First-principles data

According to r2SCAN meta-GGA, Al3GaO6 [Pc] (-1% uniaxial strain along [010]) has a d_max from O to its first coordination shell of 2.174 Å and an avg. transverse strain εT of 0.238 %. According to r2SCAN meta-GGA, monoclinic HfO2 [P21/c] (+1% uniaxial strain along [001]) has a d_max from O to its first coordination shell of 2.252 Å and an avg. transverse strain εT of -0.228 %.